Calculated properties

GeSiS3 (P21/c) by r²SCAN+rVV10 → elastic stiffness constant C46 -0.4 GPa
RbP5 (Pmc21, orthorhombic) by r²SCAN+rVV10 → elastic stiffness constant C11 127 GPa, elastic stiffness constant C12 7.0 GPa, elastic stiffness constant C13 2.9 GPa, elastic stiffness constant C22 39.0 GPa, elastic stiffness constant C23 12.4 GPa, elastic stiffness constant C33 42.2 GPa
monoclinic GeP (C2/m, monoclinic) by r²SCAN+rVV10 → elastic stiffness constant C46 18.8 GPa
MnP2O7 (P-1, triclinic) by r²SCAN+U → elastic stiffness constant C45 -25.6 GPa, elastic stiffness constant C46 -12.7 GPa, elastic stiffness constant C56 16.7 GPa
Th3Si2 (P4/mbm) by r²SCAN → elastic stiffness constant C11 163 GPa, elastic stiffness constant C12 47.2 GPa, elastic stiffness constant C13 69.2 GPa, elastic stiffness constant C33 134 GPa, elastic stiffness constant C44 69.2 GPa, elastic stiffness constant C66 41.2 GPa
C10H19NO (P21) by r²SCAN+rVV10 → elastic stiffness constant C11 35.2 GPa, elastic stiffness constant C12 4.9 GPa, elastic stiffness constant C13 8.8 GPa, elastic stiffness constant C22 18.9 GPa, elastic stiffness constant C23 9.7 GPa, elastic stiffness constant C33 15.3 GPa
Ca2Cu2SbAs (P-6m2, hexagonal) by r²SCAN → elastic stiffness constant C11 158 GPa, elastic stiffness constant C12 50.9 GPa, elastic stiffness constant C13 28.2 GPa, elastic stiffness constant C33 80.0 GPa, elastic stiffness constant C44 33.6 GPa
ZrPdZn (Cmcm, orthorhombic) by r²SCAN → elastic stiffness constant C11 197 GPa, elastic stiffness constant C12 125 GPa, elastic stiffness constant C13 98.3 GPa, elastic stiffness constant C22 174 GPa, elastic stiffness constant C23 127 GPa, elastic stiffness constant C33 210 GPa
C6H16CoN10O8 (P-1) by r²SCAN+rVV10 → elastic stiffness constant C44 15.3 GPa, elastic stiffness constant C55 22.4 GPa, elastic stiffness constant C66 13.1 GPa, elastic stiffness constant C14 -3.7 GPa, elastic stiffness constant C15 -12.1 GPa, elastic stiffness constant C16 -4.5 GPa
Ru2GaSn (Fm-3m, cubic) by r²SCAN → elastic stiffness constant C11 353 GPa, elastic stiffness constant C12 137 GPa, elastic stiffness constant C44 74.8 GPa
Ba8Pd2PtAu (P2/m) by r²SCAN → elastic stiffness constant C11 26.5 GPa, elastic stiffness constant C12 13.0 GPa, elastic stiffness constant C13 18.4 GPa, elastic stiffness constant C22 33.1 GPa, elastic stiffness constant C23 17.0 GPa, elastic stiffness constant C44 10.7 GPa
Ag3Au2Zn2 (Immm, orthorhombic) by r²SCAN → elastic stiffness constant C44 46.8 GPa, elastic stiffness constant C55 14.4 GPa, elastic stiffness constant C66 31.8 GPa
Pa2C2S (C2/c, monoclinic) by r²SCAN → elastic stiffness constant C44 63.4 GPa, elastic stiffness constant C55 81.8 GPa, elastic stiffness constant C66 99.9 GPa, elastic stiffness constant C15 -6.1 GPa, elastic stiffness constant C25 -24.9 GPa, elastic stiffness constant C35 37.7 GPa
LaMg2TaN4 (Pmn21, orthorhombic) by r²SCAN → elastic stiffness constant C44 41.9 GPa, elastic stiffness constant C55 63.5 GPa, elastic stiffness constant C66 55.9 GPa
Sr3Co2O4Cl2 (I4/mmm, tetragonal) by r²SCAN+U → elastic stiffness constant C11 161 GPa, elastic stiffness constant C12 96.3 GPa, elastic stiffness constant C13 34.2 GPa, elastic stiffness constant C33 78.2 GPa, elastic stiffness constant C44 34.4 GPa, elastic stiffness constant C66 87.9 GPa
NiZr2S4 (Cm) by r²SCAN → elastic stiffness constant C44 46.0 GPa, elastic stiffness constant C55 43.4 GPa, elastic stiffness constant C66 45.5 GPa, elastic stiffness constant C15 6.0 GPa, elastic stiffness constant C25 -9.5 GPa, elastic stiffness constant C35 -17.5 GPa